Calculated properties

Hf3TaO (Pm-3m) by OFR2 → density of states within about 0.2 eV of the Fermi level 0.478 states/eV per atom
LaNi2Sn (R-3m) by SevenNet-l3i5 (machine-learned potential) → lowest optical phonon at the zone centre (negative if imaginary) 67.62 cm⁻¹
AgAlTe2 (P-4m2) by LDA → hole mass (harmonic mean over directions) 0.182 m_e, shear modulus (Hill average) 17.37 GPa, Young's modulus (Hill average) 47.18 GPa, elastic constant C11 83.54 GPa, elastic constant C12 33.17 GPa
Co4ZrTaSi4 (Cmmm) by PET-OMat-S (machine-learned potential) → transverse speed of sound in a polycrystal 3.431 km/s, elastic Debye temperature 482.8 K